First-principles data

gold tantalum nitride Au2Ta4N3 [#194] / r²SCAN, for its lowest face / specific surface energy 1.37 J m-2 / work function Φ 4.84 eV